{"compound": "dried non-crystalline SiO2 with strained, surface-exposed Si and free OH at an areal density of 1.4 nm⁻²", "system": "surface O atom (bonded to Si, and to C of the adsorbate; 1.6 Å below the adsorbate-free surface's top heavy atom) beside reacted 3-hexyne (inserted into a surface Si-O bond), θ = 0.69 nm⁻²", "method": "r2SCAN+rVV10", "remark": "one small patch, and a learned potential made the glass; the surface is metastable, as it has a lower form; other products may be lower", "O–Si bond length [Å]": 1.63, "d(O–C_ads) [Å]": 1.39}